First-principles data

shorted metal-ferroelectric-metal structure of Pca2_1 ZrO$_2$(001) with Mo(110) as top and bottom electrodes, 8 cation planes thick, bcc Mo strained to fit the film, abrupt single-domain model, polarization counted from cubic fluorite, with 1 O added for each outermost cation at its top interface, polarized away from the top interface
functional: PBEsol with a finer k-mesh on r2SCAN+rVV10 geometries
remark: not checked against measurements; an energy is sensitive to the k-mesh; includes any change in the interface's reconstruction
uncorrected oxygen incorporation energy at the stoichiometric interface with respect to O$_2$ at 0 K: -3.78 eV per O added

short-circuited Pt(111)/Hf$_{0.5}$Zr$_{0.5}$O$_2$(111)/Pt(111) capacitor with the film in the ferroelectric Pca2_1 phase, 6 cation planes thick, ordered alloy, fcc Pt strained to fit the film, abrupt single-domain model, polarization counted from cubic fluorite, with 1 O added for each outermost cation at its top interface, polarized away from the top interface
functional: RPBE on r2SCAN+rVV10 geometries
remark: not checked against measurements; an electrode reconstructed; an energy is sensitive to the k-mesh; an electrode reconstructed in the reference capacitor; includes any change in the interface's reconstruction
uncorrected oxygen incorporation energy at the stoichiometric interface with respect to O$_2$ at 0 K: -0.19 eV per O added